First-principles data

- SrIr₂As₂ (space group I4/mmm): HISS lowest optical-branch frequency at the BZ center (negative for an imaginary mode) 89.64 1/cm
- Sr₃Tl₂As₄ (space group C2/m): PET-OMAD-S (machine-learned potential) lowest optical-branch frequency at the BZ center (negative for an imaginary mode) 34.51 1/cm
- Zn₂BiS (space group R3̄m): SevenNet-l3i5 (machine-learned potential) lowest optical-branch frequency at the BZ center (negative for an imaginary mode) -40.73 1/cm
- Be₄SO₃ (space group Amm2), biaxial ε_∥ = -2%, (001) plane: DFT-r2SCAN lowest optical-branch frequency at the BZ center (negative for an imaginary mode) 142.6 1/cm, mean high-frequency relative permittivity 3.694, direction-averaged n(0) 1.922
- AsPTe₃ (space group Cm): r2SCAN+D3(BJ) lowest optical-branch frequency at the BZ center (negative for an imaginary mode) 34.35 1/cm
- KLiCu₂Br₄ (space group I222), ε_[010] = -0.5%, uniaxial: DFT-PBEsol lowest optical-branch frequency at the BZ center (negative for an imaginary mode) 29.20 1/cm
- Si₃CGe₂ (space group I4̄m2): MACE-MPA-0 (machine-learned potential) (remark: doubtful: it relaxed to a cell whose proportions differ from the given one's by over 8%) lowest optical-branch frequency at the BZ center (negative for an imaginary mode) 85.81 1/cm
- K2CaH3F (space group Immm), +1% biaxial strain in the (001) plane, other dimensions held: PET-MAD-S 1.6 (machine-learned potential) lowest optical-branch frequency at the BZ center (negative for an imaginary mode) 56.73 1/cm
- Tl₃Ga₃S₃Te₂Se (space group P31m): SevenNet-0+D3(BJ) (machine-learned potential) lowest optical-branch frequency at the BZ center (negative for an imaginary mode) 29.54 1/cm
- InScCu2O2Te2 (space group P4mm), at 15 GPa: DFT-PBEsol lowest optical-branch frequency at the BZ center (negative for an imaginary mode) 85.22 1/cm
- Al₄AsS₃ (space group I4/mmm), ε_[001] = +3.6%, uniaxial: DFT-PBEsol lowest optical-branch frequency at the BZ center (negative for an imaginary mode) -79.81 1/cm
- RbCl₂F (space group P4/mmm), ε_[100] = +1%, uniaxial: vdW-DF-C09 lowest optical-branch frequency at the BZ center (negative for an imaginary mode) 57.66 1/cm
- CaYIrRh₃ (space group R3m): CHGNet 0.3.0 (machine-learned potential) lowest optical-branch frequency at the BZ center (negative for an imaginary mode) 62.44 1/cm
- SrTiPt (space group P4/nmm): DFT-HSE06 lowest optical-branch frequency at the BZ center (negative for an imaginary mode) 79.35 1/cm
- CuPN2 (space group I-42d): GAM lowest optical-branch frequency at the BZ center (negative for an imaginary mode) 95.08 1/cm, mean high-frequency relative permittivity 5.856, direction-averaged n(0) 2.420, birefringence (n_e − n_o) -0.026
- Li₅PTe (space group P4/mmm): MACE-MPA-0 (machine-learned potential) lowest optical-branch frequency at the BZ center (negative for an imaginary mode) 67.21 1/cm
- beta-dichromium nitride: DFT-r2SCAN lowest optical-branch frequency at the BZ center (negative for an imaginary mode) 166.4 1/cm
- In3GaPSb3 (space group R3m), at 1 GPa: DFT-PBEsol lowest optical-branch frequency at the BZ center (negative for an imaginary mode) 26.62 1/cm
- zinc aluminate spinel (space group Fd3̄m), under uniaxial strain of -2.25% in the [111] direction, other dimensions fixed: r2SCAN+D3(BJ) lowest optical-branch frequency at the BZ center (negative for an imaginary mode) 198.4 1/cm, mean high-frequency relative permittivity 3.197, direction-averaged n(0) 1.788, birefringence (n_e − n_o) -0.013; vs expt.: unstrained ZnAl2O4 (gahnite, Fd-3m): refractive index = 1.82 (at 589 nm, natural mineral)
- TiNH (space group F4̄3m): HSE03 lowest optical-branch frequency at the BZ center (negative for an imaginary mode) 192.8 1/cm
- InCl2Br (space group C2/m), +1.5% shear strain between [010] and [001]: r2SCAN+D3(BJ) lowest optical-branch frequency at the BZ center (negative for an imaginary mode) 56.57 1/cm
- Ag₂CuSiS₄ (space group I4̄): SevenNet-l3i5 (machine-learned potential) lowest optical-branch frequency at the BZ center (negative for an imaginary mode) 25.94 1/cm
- Zr₂NbCo₂ (space group Immm), biaxial ε_∥ = +3.6%, (001) plane: DFT-r2SCAN lowest optical-branch frequency at the BZ center (negative for an imaginary mode) 128.4 1/cm
- CaGaAsO (space group P6₃mc): SevenNet-0 (machine-learned potential) lowest optical-branch frequency at the BZ center (negative for an imaginary mode) 46.79 1/cm